Computed values

SrCa₂Zn₄ (space group Immm) | DFT-r2SCAN | incompressibility: 35 GPa
LiBrO₄·3H₂O (space group P6₃mc) | r²SCAN+rVV10 | incompressibility: 27 GPa